orthorhombic HfSi in Cmcm was studied in RPA@r²SCAN, where its E_form equals -0.7 eV atom⁻¹. Measurements on HfSi (Pnma) find a formation enthalpy of -34 kcal/mol (298 K, listed as formation energy).

tetragonal AlCoB in P4/nmm was studied in AM05 (remark: doubtful: it includes the strain energy of another functional's geometry), where its E_form equals -0.3 eV atom⁻¹.

Within DFT (PBEsol), HfZrAl in P63/mmc is found to have an E_form of -0.3 eV atom⁻¹.

tetragonal Hf2RuNi in P4/mmm was studied in MS-PBEl (remark: doubtful: it includes the strain energy of another functional's geometry), where its E_form equals -0.6 eV atom⁻¹.

Within PET-MAD-S 1.6 (machine-learned potential), hexagonal ScGa2 in P6/mmm is found to have an E_form of -0.6 eV atom⁻¹.

orthorhombic In2Ga2N3Sb in Amm2 was studied in hybrid DFT (HSE06), where its E_form equals 0.2 eV atom⁻¹.

Within hybrid DFT (HSE06), rhombohedral Y2PdTe in R-3m is found to have an E_form of -1.2 eV atom⁻¹.

CuAl2AsSe2 in I-4m2 was studied in DFT (PBEsol), where its E_form equals -0.5 eV atom⁻¹.

Within vdW-DF-C09, monoclinic Li4IrO4 in C2/m (remark: not the ground state; doubtful: it includes the strain energy of another functional's geometry) is found to have an E_form of -1.5 eV atom⁻¹.

tetragonal LiGaCl4 in I-4 was studied in MS2 (remark: doubtful: it includes the strain energy of another functional's geometry), where its E_form equals -1.5 eV atom⁻¹.

Within DFT (r2SCAN), cubic Zr4GaN3 in Pm-3m is found to have an E_form of -1.2 eV atom⁻¹.

Within DFT (r2SCAN), orthorhombic Pb2Sn2SSe3 in Pmm2 is found to have an E_form of -0.5 eV atom⁻¹.